Simulation summary

formula & space group & system & functional & result \\
\hline
TiCoGa₂ & - & thin film exposing the (001) face, approximately 9 Å thick, indexed in the ordered unit cell, with Al on the outermost Ga sites & DFT-PBEsol & mean NN distance 2.403 Å; z_max − z_min of the atomic positions 8.575 Å; nearest-neighbour distance from a substitution site to the rest of the slab 2.381 Å \\
cubic Cu₇Zn & Fm-3m & neutral C interstitial defect (Cᵢ), supercell of 32 atoms & DFT (LDA) & density of states within about 0.4 eV of the Fermi energy 0.291 states/eV per atom \\